DFT results

[DFT-HSE06] spinel Ni2GeO4, under 8 GPa pressure: softest optical mode frequency at q = 0 (negative if unstable) = 173.5 cm-1
[DFT-r2SCAN] CaLaPdZn2 (Imm2), +2.4% biaxial strain in the (100) plane (remark: without LO-TO splitting): ω_max(Γ) = 206 cm-1
[DFT-HSE06] Y3Sc2AlN6 (C2/m): atomic volume = 12.5 A^3/atom
[r²SCAN-L] As2GaN3 (P3m1): atomic volume = 16.2 A^3/atom
[PBE0] GaAlIn2Te4 (P1): theoretical E_gap = 1.17 eV
[DFT-HSE06] RuLu2Ca (P4/mmm), keeping the CaY2Ru lattice (remark: doubtful): average v_F = 5.039 10⁵ m/s
[TM] Ni2CoSi6 (P-3m1): ΔH_f = -0.52 eV atom⁻¹
[DFT-PBEsol] GaInSSe (R3m): G_VRH = 23.78 GPa, VRH-averaged elastic modulus E = 61.98 GPa, c11 = 89.46 GPa, c12 = 40.91 GPa, c13 = 34.52 GPa, c33 = 76.09 GPa
[Stillinger-Weber (force field)] Zn3Hg2S4Se (Imm2): atomic volume = 22.4 A^3/atom
[GW (G0W0@r²SCAN)] HfAg2LiNaS4 (P-42m), biaxially strained by +2% in the (001) plane, cell otherwise fixed: theoretical E_gap = 3.02 eV
[DFT-r2SCAN] Al3PAsSb (P3m1): ΔH_f = -0.49 eV atom⁻¹
[DFT-r2SCAN] AlTlLi2Se4 (I-4), biaxial ε_∥ = -3%, (001) plane: atomic volume = 24.6 A^3/atom
[SevenNet-l3i5 (machine-learned potential)] V2NiSi (P4/mmm): softest optical mode frequency at q = 0 (negative if unstable) = 184.6 cm-1
[vdW-DF3-opt1] Pt5SnP (P4/mmm): ΔH_f = -0.38 eV atom⁻¹
[DFT-HSE06] SrPb2Bi (P4/mmm), -1.6% biaxial strain in the (110) plane (remark: without LO-TO splitting): ω_max(Γ) = 134 cm-1
[DFT-PBEsol] CuMo3 (Immm): electronic DOS in a window of about ±0.2 eV centered on the Fermi energy = 0.782 states/eV per atom, average v_F = 4.049 10⁵ m/s, G_VRH = 70.46 GPa, VRH-averaged elastic modulus E = 192.6 GPa, ħω_p (directional average) = 5.493 eV, ⟨ρλ⟩ (orientational average) = 8.120 10⁻¹⁶ Ω m²
[DFT-HSE06] MgO, +1% uniaxial strain parallel to [111]: theoretical E_gap = 6.46 eV [experimental value: unstrained MgO (rock salt, Fm-3m): band gap 7.7 eV]
[PET-MAD-S 1.6 (machine-learned potential)] ordered Ba0.375Sr0.625Pb2 (Pm): softest optical mode frequency at q = 0 (negative if unstable) = 17.51 cm-1
[r²SCAN+SOC] CdHf5 (P4/mmm), +2% uniaxial strain parallel to [100]: electronic DOS in a window of about ±0.2 eV centered on the Fermi energy = 1.124 states/eV per atom, ΔE vs. the undeformed cell = 2.902 meV atom⁻¹, σ_uniaxial (tensile > 0) = 2.096 GPa
[MACE-MPA-0 (machine-learned potential)] HfIn2CdO6 (R3) (remark: without LO-TO splitting): ω_max(Γ) = 616 cm-1
[DFT (LDA)] CuAl5O8 (F-43m): CBM effective mass = 0.38 mₑ
[DFT (LDA)] Sr2Se3S3 (P1) (remark: doubtful: it includes the strain energy of another functional's geometry): ΔH_f = -1.07 eV atom⁻¹
[DD-r²SCANH] fluorite CdF2 (Fm-3m), -2.25% uniaxial strain along [111], other dimensions held: theoretical E_gap = 7.52 eV [experimental value: unstrained CdF2 (Fm-3m): band gap 8.0 eV (approximate)]
[MACE-MPA-0 (machine-learned potential)] ordered ScAs0.25Sb0.75 (Cmmm): atomic volume = 24.3 A^3/atom
[SevenNet-l3i5+D3(BJ) (machine-learned potential)] SrLiAs (P63/mmc): c44 = 33.77 GPa, VRH Poisson's ratio = 0.227, polycrystalline longitudinal elastic wave velocity v_l = 4.554 km/s, polycrystalline transverse sound velocity = 2.706 km/s, Debye temperature (elastic) = 314.4 K
[DFT-r2SCAN] Mg2OS (Cm): mass per unit volume = 2.495 g/cm^3, average nearest-neighbor distance = 2.093 Å, lattice parameter a = 11.97 Å, length of lattice vector b = 3.626 Å, unit-cell parameter c = 6.124 Å, β (conventional cell) = 104.6 °
[HSEsol] PdCu2Ir2 (C2/m): theoretical E_gap = 0.00 eV
[DFT-PBEsol] GaAl3Rb4Si2Ge2 (Imm2): bulk modulus K = 32 GPa
[vdW-DF3-opt1] CrB-type YGe: electronic DOS in a window of about ±0.2 eV centered on the Fermi energy = 0.504 states/eV per atom, average v_F = 4.523 10⁵ m/s
[MACE-MPA-0 (machine-learned potential)] Fe4LaSr3C4 (I4mm), keeping the Ca3LaFe4C4 lattice: softest optical mode frequency at q = 0 (negative if unstable) = 54.93 cm-1
[MACE-MPA-0 (machine-learned potential)] Ga2In3P2Sb3 (C2), biaxial ε_∥ = -0.8%, (010) plane: ΔE vs. the undeformed cell = 0.731 meV atom⁻¹, average in-plane stress (σ_xx + σ_yy)/2 (tensile > 0) = -0.501 GPa
[AM05] Mn2Ti8ZrHf (P-1) (remark: doubtful: it includes the strain energy of another functional's geometry): energy of mixing ΔE_mix (reference states: ZrTi4Mn and HfTi4Mn, both in space group C2/m) = -0.004 meV atom⁻¹